DFT results

HSE06 hybrid DFT gives a substitutional cobalt impurity at the nickel site (next to 3 Ge, 3 Ni, 1 Pt and 3 Si) in Ge3Ni5Pt3Si5 in Cm, no. 8 (1 out of 10) (remark: doubtful: it includes the strain energy of another functional's geometry) a substitution energy of 0.36 eV.